DFT results

r2SCAN+rVV10 run on B5H9 in I4mm finished: theoretical min. direct gap = 6.16 eV
r²SCAN run on AlZnYGe2 in P3m1 finished: avg. Bader charge (Y) = 1.72 e, avg. Bader charge (Zn) = 0.23 e, avg. Bader charge (Al) = 1.79 e, avg. Bader charge (Ge) = -1.87 e
r2SCAN+SOC run on C12H6F2N2O2 in P-1 finished: valence-band spin splitting Δv = 0.00 meV, coefficient α of the SOC-induced valence-band spin splitting = 0.00 eV Å, conduction-band spin splitting = 0.00 meV, spin-splitting strength α in the conduction band = 0.00 eV Å
r²SCAN run on Pd8YCa3 in R3m finished: DOS at EF = 0.68 per eV per atom
r2SCAN+U run on NpFeZnO6 in P-31c finished: total magnetic moment per atom = 0.00 μB/atom
r2SCAN+rVV10 run on Sn2Cs2ICl5 in Amm2 finished: Sn–Cl nearest-neighbor distance = 2.57 Å, Sn–I nearest-neighbor distance = 3.13 Å, Cs–Cl nearest-neighbor distance = 3.54 Å
r²SCAN run on Ga6Cr2Hf3 in Pmmn finished: electric field gradient Vzz at Cr = 3.30 ×10²¹ V/m², Cr quadrupolar asymmetry parameter ηQ = 0.24, magnitude of the Cr quadrupole coupling constant = 12.0 MHz, highest Cr NQR frequency = 6.04 MHz
r²SCAN run on Au8Ga2Si in C2/m finished: average Bader volume per Au atom = 20.2 Å³, average Bader volume per Ga atom = 12.8 Å³, average Bader volume per Si atom = 11.0 Å³
r2SCAN+U run on UIn2Br6 in P21/c finished: electric field gradient Vzz at In = 0.64 ×10²¹ V/m², In quadrupolar asymmetry parameter ηQ = 0.98, magnitude of the In quadrupole coupling constant = 12.0 MHz, highest In NQR frequency = 1.84 MHz
r²SCAN run on BaIrAl9 in P63/mmc, 193Ir Mössbauer spectrum finished: Ir Mössbauer isomer shift with respect to iridium metal = 0.78 mm/s
r²SCAN run on ScRuPtSn in I-4m2 finished: average volume per atom = 16.8 Å³ per atom
r2SCAN+rVV10 run on RbTl2U3Se8 in Cm finished: total spin moment (SOC included) = 4.72 μB per formula unit
r²SCAN run on Ga4RuY in P21/m finished: 4d-projected electron count per Y site in the occupied bands = 2.2, Y 4d-band center vs. EF (occupied states) = -2.59 eV, 4d-projected electron count per Ru site in the occupied bands = 7.5, Ru 4d-band center vs. EF (occupied states) = -2.25 eV, 4s-projected electron count per Ga site in the occupied bands = 1.1, Ga 4s-band center vs. EF (occupied states) = -6.48 eV
r²SCAN run on RuNi3La2Sb4 in P-4m2 finished: magnitude of the spin contribution to the ruthenium magnetic moment in the presence of SOC = 0.61 μ_B, total spin moment (SOC included) = 1.01 μB per formula unit
r²SCAN run on BaNd2BeO5 in P21/c finished: magnitude of the Be quadrupole coupling constant = 0.237 MHz, highest Be NQR frequency = 0.131 MHz
r²SCAN run on Sn4Au3AgBa2 in P-4m2 finished: electric field gradient Vzz at Ba = 3.63 ×10²¹ V/m², Ba quadrupolar asymmetry parameter ηQ = 0.07, magnitude of the Ba quadrupole coupling constant = 20.7 MHz, highest Ba NQR frequency = 10.4 MHz, electric field gradient Vzz at Ag = -2.25 ×10²¹ V/m², Ag quadrupolar asymmetry parameter ηQ = 0.00
r²SCAN run on Ga3Cu4Ca2Ge in P-4m2 finished: electric field gradient Vzz at Ca = 0.74 ×10²¹ V/m², Ca quadrupolar asymmetry parameter ηQ = 0.71, magnitude of the Ca quadrupole coupling constant = 0.734 MHz, highest Ca NQR frequency = 0.149 MHz, electric field gradient Vzz at Ge = -7.90 ×10²¹ V/m², Ge quadrupolar asymmetry parameter ηQ = 0.00
r2SCAN+rVV10 shifted to the HSE06 gap run on GdSI in Pmmn finished: direct absorption edge (α = 1 μm⁻¹) = 3.73 eV, theoretical absorption onset relative to the band gap = 0.20 eV, direct absorption edge (α = 10 μm⁻¹) = 3.87 eV, coefficient of direct absorption for 589 nm light = 0.00 per μm, ideal solar cell efficiency for a 0.5 μm thick absorber with direct absorption only = 0.5 %
HSE run on Sn3SrBr8 in R-3m finished: theoretical min. direct gap = 3.16 eV, theoretical energy gap including spin-orbit interaction = 2.86 eV, theoretical minimum direct band gap with spin-orbit coupling = 3.09 eV
r2SCAN+U run on FeZnCa2O6 in R-3 finished: formation energy per atom = -2.02 eV/atom
r²SCAN run on Ti2Nb3Mo2 in C2/m finished: reflectivity at 450 nm = 56 %, reflectivity at 550 nm = 58 %, reflectivity at 633 nm = 60 %, reflectivity at 650 nm = 61 %
r²SCAN run on Ga3La2Ge in Fmmm finished: product of resistivity and electron mean free path along the least favourable axis = 30.9 ×10⁻¹⁶ Ω m²
r²SCAN run on Al2InIr2NiTi3 in Amm2 finished: DOS at EF = 0.19 per eV per atom
r2SCAN+rVV10 run on C24H26N4S2 in P-1 finished: C–H nearest-neighbor distance = 1.08 Å, C–N nearest-neighbor distance = 1.31 Å, shortest C–C bond length = 1.38 Å, C–S nearest-neighbor distance = 1.72 Å